DFT results

interstitial H in amorphous In-Zn oxide (In:Zn = 1:2), 156-atom sample no. 7, Fermi level at the conduction band minimum, against ½H2 by hybrid DFT (HSE06) (remark: a learned potential made the glass; not checked against measurements; includes a lasting rearrangement of the glass) -> formation energy of a hydroxyl with two nearby trapped electrons at the most stable site in charge state -1 0.08 eV
rhodium silicide in P2$_1$3, Rh self-interstitial (Rh$_\text{i}$) by DFT (r2SCAN) (remark: not checked against measurements) -> migration activation volume -0.7 Å^3, Vineyard prefactor 80 THz, modulus of the transition state's imaginary vibrational frequency 1.7 THz
amorphous In-Ga-Zn oxide (In:Ga:Zn = 3:1:2), O atom (bonded to 2 In, 1 Ga and 1 Zn; 2.77 Å from the defect) at an O vacancy holding one H (charge -1; as H on metal; the missing O was bonded to 2 In and 2 Zn; nearest metals In at 1.3 Å, In at 1.7 Å, In at 2.8 Å, Zn at 3.8 Å and Ga at 3.8 Å) by LAK on r2SCAN geometries (remark: such values missed their lab check; a learned potential made the glass; metals trap two of the electrons, and in HSE06 such forms are almost never as stable as charge +1) -> C_Q(¹⁷O) 1.41 MHz
rock-salt TiN in Fm-3m, Ru on Ti's site by RPBE (remark: not checked against measurements) -> triply degenerate eigenvalue of the elastic dipole tensor (> 0 for dilatation of the crystal) 1.2 eV
amorphous In-Zn oxide (In:Zn = 5:1), In atom (bonded to 6 O; to 5 O without the defect; 2.32 Å from the defect) at an O vacancy (charge +2; the missing O was bonded to 4 In; nearest metals In at 2.1 Å, In at 2.2 Å, In at 2.3 Å, In at 2.3 Å and In at 3.4 Å) by DFT (r2SCAN) (remark: not checked against measurements; a learned potential made the glass; includes a lasting rearrangement of the glass; without the cell's charged background, about 0.2 eV higher per unit of positive charge; with the core hole its sign may differ) -> In 1s binding energy shift without final-state effects, relative to the In average in the defect-free film 0.20 eV, initial-state In 1s core-level binding energy shift relative to the same atom in the defect-free structure 0.34 eV
iridium in Fm$\bar{3}$m, free-standing [111] nanowire (d = 0.81 nm), 24 atoms/cell, 300 K, I ∥ wire axis, site-projected within atomic spheres by DFT (r2SCAN) (remark: magnetic here, unlike the bulk, perhaps spuriously; functionals differ widely on its moments; another spin state competes; the k-mesh may miscount a channel) -> fraction of the ballistic conductance carried by undercoordinated atoms 93.0 %
the aqueous cleavage of the Si-F bond of SiH(SiH3)2-F (a cluster model of silicon after a halogen's etch) by acid hydrolysis with H3O⁺, 3 further explicit waters, etchant at 1 mol/L, associative path by DLPNO-CCSD(T)/CBS//B3LYP-D4 plus ωB97M-V/SMD solvation (remark: this method missed its lab check; probably too high, as the hydronium must stay beside the bond) -> free energy of the pre-reaction complex with respect to the isolated reactants at 25 °C 35.5 kJ/mol, Gibbs free energy of the intermediate (adduct) relative to the separated reactants at 25 °C 66.4 kJ/mol, Gibbs free energy of TS2 (Si–F bond cleavage with 2 H transfers) relative to the separated reactants at 25 °C 99.6 kJ/mol, Gibbs free energy of the product complex relative to the separated reactants at 25 °C 76.1 kJ/mol
the gas-phase dissociative electron attachment e⁻ + Ge(NH2)2 → Ge(NH2)⁻ + NH2 by ωB97M-V//ωB97X-D3(BJ) (remark: not checked against measurements) -> reaction threshold energy from thermochemistry at 0 K 3.44 eV
adsorbate-free W(110), surface W atom (bonded to 10 W, and to F of the adsorbate; level with the adsorbate-free surface's top heavy atom) beside intact adsorbed hexafluoroacetylacetone (enol), surface concentration Γ = 0.88 nm⁻² by r2SCAN+rVV10 -> min. W-W bond distance 2.68 Å, longest W-W bond distance 3.19 Å, surface–adsorbate W–F bond length 2.52 Å
amorphous porous organosilicate (SiCOH) with a 2:3 molar ratio of methyl groups to silicon (Si$_{27}$C$_{18}$O$_{45}$H$_{54}$ structural model), reaction Si-O + H2 → Si-H + H-O of one molecule with one Si-O bond, at one 1.64 Å bond picked for a low transition state and for a low product, with the attacked Si bonded to 3 O and 1 C, and the leaving O to 2 Si at an angle of 128° to the bond, at the transition state by r2SCAN+rVV10 (remark: the glass is a bond-switching model) -> net Bader charge of the silicon atom under attack 3.07 e, net atomic charge of the leaving O from Bader analysis -1.56 e, Bader charge on the attacking H atom of the molecule -0.61 e, AIM charge on the hydrogen atom being transferred 0.60 e
bare C54-TiSi2(001), reaction Hf(NMe2)4 → Hf(NMe2)3* + NMe2* (Hf(NMe2)4 = tetrakis(dimethylamido)hafnium) at a full inhibitor layer of trimethoxy(propyl)silane (bound by Si(nPr)(OMe)3 → SiC5H13O2* + CH3O*; 1.3 per nm²), 1.57 nm² cell by rev-vdW-DF2//r2SCAN+rVV10 (remark: not checked against measurements; from a constrained structure, not a true saddle; the slab has a lower form) -> ΔE‡ relative to the separated reactants 1.28 eV, E$_a$ from the adsorbed state 1.96 eV, shift of the transition-state energy by the inhibitor, inhibited less uninhibited surface, each at its best site 3.90 eV
(100) HfF$_4$ surface, ligand transfer F* + SiHCl(CH3)2 → Cl* + SiHF(CH3)2, which hands Cl to a top Hf atom (originally bonded to 6 F), 1.52 nm² supercell by RPBE//r2SCAN+rVV10 (remark: r2SCAN+rVV10 missed its lab check on barriers) -> intrinsic activation energy (relative to the adsorbed reactant) 0.76 eV, saddle-point energy relative to the separated reactants 1.00 eV, backward barrier from the adsorbed product state 0.68 eV, overall activation barrier including product desorption (maximum energy increase from any state to a subsequent one) 1.00 eV
gas-phase dissociative ionization e⁻ + AcOMe → CH3OCO + CH3⁺ + 2 e⁻, parent molecule: methyl acetate by B2GP-PLYP-D3(BJ)//ωB97X-D3(BJ) (remark: this method's mean absolute error is over its lab check's limit) -> reaction threshold energy from thermochemistry at 0 K 13.70 eV
saddle point for the gas-phase RhCl(PF3)2 + H → Rh(PF3)2 + HCl abstraction reaction, doublet path by ωB97X-D3(BJ) -> imaginary frequency ν‡ (absolute value) 478 cm⁻¹, d(Rh–H) of the additional bond between the reactants 1.63 Å, order of the additional rhodium-hydrogen bond between the two reacting species from Mayer analysis 0.52, overall charge on the first reactant's atoms by Hirshfeld (stockholder) partitioning -0.05 e, spin density summed over the first reactant's atoms 1.00
gaseous GeCl3(OSiH3)⁺, doublet, cation of: trichloro(siloxy)germane by ωB97X-D3(BJ) (remark: the ion is at best metastable) -> Hirshfeld charge on Ge 0.56 e, Hirshfeld q$_{min}$(Cl) 0.01 e, Hirshfeld charge of the most positive chlorine atom 0.13 e, Hirshfeld charge on the siloxo ligand 0.29 e, Hirshfeld spin on Ge 0.02, minimum Hirshfeld spin population on any Cl atom 0.00
ruthenium metal in Fm$\bar{3}$m, Al_Ru at the (111) intrinsic stacking fault by r2SCAN (VASP) -> Bader charge of Al at the site nearest the fault plane 2.0 e, closest aluminum–ruthenium contact at the position nearest the plane of the fault 2.677 Å, off-site shift Δr(Al) at the site closest to the fault 0.06 Å, Bader charge on Al in the bulk-like region far from the fault 1.9 e, shortest Al–Ru bond length far from the fault 2.715 Å, off-center displacement of Al far from the fault 0.00 Å
hcp rhenium in P6$_3$/mmc, (10$\bar{1}$1) surface orientation, [$\bar{1}$2$\bar{1}$0] transport direction, no grain boundaries, purely diffuse surface scattering by PBEsol + a Boltzmann size-effect model (remark: not checked against measurements; the lattice has imaginary phonons at 295 K in one or more functionals) -> resistivity of a 5 nm wide square wire at 295 K 29.4 uOhm cm, resistivity of a 10 nm wide square wire at 295 K 21.5 uOhm cm, resistivity of a 20 nm wide square wire at 295 K 17.6 uOhm cm
the gas-phase dissociative ionization e⁻ + SiHCl2Br → SiCl2Br⁺ + H + 2 e⁻ by CCSD(T)//ωB97X-D3(BJ) (remark: not checked against measurements) -> reaction threshold energy from thermochemistry at 0 K 11.62 eV
Ti(0001) with a terrace Cl coverage of 3.4 nm⁻², etch step *TiCl + *Cl → TiCl2(g) (the Ti is an adatom, and takes Cl from the terrace), 1.19 nm² supercell by r2SCAN+rVV10 (remark: r2SCAN+rVV10's magnetism here may be an artefact) -> titanium-chlorine distance in the transition-state geometry, for the bond that forms 3.11 Å, Ti-Cl interatomic distance at the saddle point, shorter of two bonds the reaction breaks 2.51 Å, Ti–Cl distance at the saddle point, longer of two bonds broken by the reaction 2.60 Å, lower bound on the imaginary frequency of the transition state 65 cm⁻¹
clean MgO(100), surface Mg atom (bonded to 5 O, and to O of the adsorbate; 0.1 Å above the adsorbate-free surface's top heavy atom; one of 2 alike) beside intact adsorbed acetylacetone (enol), surface concentration Γ = 0.71 nm⁻² by PBEsol ΔSCF on r2SCAN+rVV10 geometries (remark: its calibration, in a metal, may not carry over; at best metastable, as a reacted form is lower) -> Mg 2p3/2 core-level binding energy (CLBE, from the surface's pre-adsorption vacuum level, aligned to one measured peak) 53.60 eV
amorphous Al$_2$O$_3$ film between (110)-oriented tungsten electrodes, model's 3 Al atoms bonded to three O and two W in the amorphous Al2O3 in a stack by PBEsol on r2SCAN geometries (remark: atoms' shifts narrowly missed their lab check; one small model of the interface; the stack has a lower, rebuilt form; the shift's zero is unsure by a few tenths of an eV; the frozen core made Al's shifts 12% off in test molecules) -> average Al 2p binding energy shift without final-state screening, with zero at the mean line in amorphous Al$_2$O$_3$ at a distance of 3 to 5.5 Å from the metal -0.32 eV, minimum Al 2p initial-state CLS with respect to the average line position 3–5.5 Å from the metal in a-Al$_2$O$_3$ -0.60 eV, maximum initial-state ΔE$_B$(Al 2p) relative to the mean E$_B$ at 3–5.5 Å from the metal in amorphous Al$_2$O$_3$ -0.03 eV
zirconium in P6$_3$/mmc, glide on (10$\bar{1}$0) with slip vector 1/3[$\bar{1}$2$\bar{1}$0], 3% compressive strain normal to the plane, including the work done against the constant normal stress by DFT (r2SCAN) (remark: not checked against measurements) -> γ$_{usf}$ with in-plane atomic positions held fixed and relaxation along the plane normal 295 mJ/m², fraction of the full slip at which the generalized stacking fault energy peaks, relaxed only along the normal 0.36, peak restoring shear stress from the GSFE curve, normal-only relaxation 4.17 GPa
IGZO in P2/m, Ga self-interstitial (Ga$_\text{i}$), net charge +3, row-wise ordering of Ga and Zn atoms by DFT (r2SCAN) (remark: such values missed their lab check; metastable, as the same atoms form a lower defect) -> initial-state chemical shift of the oxygen 1s binding energy, referenced to the perfect lattice, for the atom with the higher value of 2 distinct kinds lying 3.0 Å from the centre of the defect 1.62 eV, O 1s E$_B$(defective) − E$_B$(pristine) in the initial-state picture for an atom 3.2 Å from the defect centre 0.82 eV, O 1s E$_B$(defective) − E$_B$(pristine) in the initial-state picture for an atom 3.3 Å from the defect centre 1.42 eV
Ga$_2$O$_3$ (amorphous), one H2O molecule, min.-energy site, 1 cell, d(center–nearest atom) = 2.24 Å in pristine glass, min. contact d(H···O) = 1.68 Å by rev-vdW-DF2 on r2SCAN+rVV10 geometries (remark: not checked against measurements; a learned potential made the glass; for the intact gas, which may also react with the glass) -> ΔE$_{sol}$ (free gas → dissolved state, negative if exothermic) -0.23 eV